SnS2 [Fd-3m], at 1 GPa; HSE06; CBM effective mass: 0.40 mₑ
NiPt3Si8 [Pm-3m], +2.4% biaxial strain in the (110) plane; PET-OMAD-S (machine-learned potential); energy relative to the unstrained structure: 7.181 meV atom⁻¹; half-trace of the in-plane stress tensor (compression negative): 3.439 GPa
MgLi2SiTe4 [I-42m]; PET-OMat-S (machine-learned potential); Hill shear modulus: 13.12 GPa; polycrystalline Young's modulus (Hill): 33.95 GPa; elastic modulus C$_{11}$: 42.84 GPa; elastic modulus C$_{12}$: 25.58 GPa; elastic modulus C$_{13}$: 18.75 GPa; elastic modulus C$_{33}$: 37.42 GPa
MnFeCoNi [R3m, #160]; PBEsol; calculated band-gap energy: 0.0 eV
RbLuTe$_2$ [P6$_3$/mmc, #194]; PBEsol; heat of formation: -1.3 eV atom⁻¹
Ti2HfMoC4 [C2/m], on the lattice of Ti2VMoC4; optB88-vdW; near-Fermi-level density of states (DOS, window half-width ≈ 0.2 eV): 0.312 states/eV per atom
Zr$_4$GeC$_2$Se [P$\bar{6}$m2, #187]; LDA; near-Fermi-level density of states (DOS, window half-width ≈ 0.2 eV): 0.366 states/eV per atom
LiZn$_2$ScO$_4$ [Aem2, #39]; r²SCAN; CBM effective mass: 0.48 mₑ
HfAlS$_2$ [R$\bar{3}$m, #166], keeping the HfInS$_2$ lattice; HSE06; calculated band-gap energy: 0.0 eV
Li2CaPbCl6 [R3], +3% uniaxial strain along [0001]; r²SCAN; cell volume per atom: 24 Å3/atom
MgCd3SSe3 [P3m1], -3% biaxial strain in the (0001) plane; vdW-DF3-opt1; hole effective mass (harmonic mean over directions): 0.260 mₑ
V$_5$Al$_2$C$_3$ [R$\bar{3}$m, #166], applied [1$\bar{1}$00]–[11$\bar{2}$0] shear of +1.5%; HSE06; near-Fermi-level density of states (DOS, window half-width ≈ 0.2 eV): 0.373 states/eV per atom; energy relative to the unstrained structure: 1.311 meV atom⁻¹; shearing stress: 2.452 GPa
Cd$_5$HgS$_5$Te [P3m1, #156], at 8 GPa; MS0; cell volume per atom: 24 Å3/atom
21R-silicon carbide [R3m, #160], applied [1$\bar{1}$00]–[0001] shear of +4.5%; HSE06; calculated band-gap energy: 2.5 eV; vs experiment: unstrained SiC (21R, R3m): band gap = 2.86 eV (4.2 K, indirect, exciton gap (exciton binding energy not added))
B2 LuZn [Pm-3m]; r²SCAN; lattice parameter a: 3.467 angstrom; density: 9.579 g/cc; ⟨d$_{NN}$⟩: 3.002 angstrom; shortest center-to-vertex distance in the Zn coordination polyhedron: 3.002 angstrom; longest center-to-vertex distance in the Zn coordination polyhedron: 3.002 angstrom; vs experiment: a = 3.491 Å (CsCl type, 298 K)
CsKZnPb [Ama2]; LDA (remark: doubtful: it includes the strain energy of another functional's geometry); heat of formation: -0.1 eV atom⁻¹
Mg$_4$GaSn$_5$ [P4/mmm, #123], under uniaxial strain of +3% in the [110] direction; PET-OMAD-S (machine-learned potential); cell volume per atom: 23 Å3/atom
ordered Hg₀.₅Zn₀.₅Se₀.₁₂₅S₀.₁₂₅Te₀.₇₅ [P1, no. 1], biaxially strained by +1.2% in the (001) plane; Stillinger-Weber (force field); energy relative to the unstrained structure: 2.129 meV atom⁻¹; half-trace of the in-plane stress tensor (compression negative): 0.975 GPa
Sn3Si6C [Imm2], +0.5% biaxial strain in the (001) plane; PET-OMAD-S (machine-learned potential); cell volume per atom: 22 Å3/atom
Ba$_2$InBiO$_6$ [P4/mmm, #123], P4/mmm ordering, 33% unlike pairs; LDA (remark: doubtful: it includes the strain energy of another functional's geometry); energy per atom referenced to the Fm$\bar{3}$m atomic arrangement: 28.95 meV atom⁻¹
Ag$_2$SnCl$_6$ [R$\bar{3}$, #148], -3% (0001) biaxial strain; r2SCAN+D3(BJ); lattice parameter a: 6.445 angstrom; cell length c: 17.28 angstrom; density: 4.386 g/cc; ⟨d$_{NN}$⟩: 2.474 angstrom; shortest center-to-vertex distance in the Cl coordination polyhedron: 2.446 angstrom; strain along the (0001) plane normal: 1.950 %
L21 TiCu$_2$Al; SCAN; calculated band-gap energy: 0.0 eV
Mn7Pb [Fm-3m]; LDA; net magnetic moment μ: 3.0 μB per atom
NbCu$_3$ [Fm$\bar{3}$m, #225]; PET-OMAD-S (machine-learned potential) (remark: without LO-TO splitting); highest Γ-point phonon frequency: 235 cm-1